First-principles data

When the point defect $\mathrm{P_{Ge}}$ in Sr$_{4}$Be$_{4}$Ge$_{19}$ [I$\bar{4}$3m, #217] is calculated with a hydrogen-like model (on r²SCAN's band mass) (remark: a hydrogen-like estimate), the phosphorus donor binding energy is 0.00 eV and the deepest defect level measured from the nearest band edge is 0.00 eV. When the point defect $\mathrm{P_{Ge}}$ in Ba$_{4}$Zn$_{4}$Ge$_{19}$ [I$\bar{4}$3m, #217] is calculated with a hydrogen-like model (on r²SCAN's band mass) (remark: a hydrogen-like estimate), the phosphorus donor binding energy is 0.01 eV and the deepest defect level measured from the nearest band edge is 0.01 eV.